Task: estimate the r²SCAN+rVV10 result for the reaction OH* + BuSH → SBu* + H2O (BuSH = butanethiol) on α-cristobalite SiO2(101) slab terminated by single silanols at a coverage of 4.9 nm⁻² (1.63 nm² surface unit cell) (remark: this method missed its lab check on barriers).
Answer: activation energy from the adsorbed state 1.55 eV and energy of the transition state with respect to the separated reactants 0.84 eV

Q: What does HSE06-D3(BJ)//r²SCAN+rVV10 give for the reaction SiH3CH3(g) → SiH2CH3* + H* (dissociative adsorption) at the two atoms of one dimer (bare Si and bare Si) on biaxially strained (+3.0%) clean Si(001)-(2×1) (surface cell area 2.51 nm²) (remark: r2SCAN+rVV10 missed its lab check on barriers)?
A: The activation barrier relative to the adsorbed state is 0.27 eV, the ETS − E(separated reactants) is -0.45 eV, the barrier for the reverse reaction is 2.00 eV and the max(Ej − Ei) over all states i and later states j of the reaction path is 0.27 eV.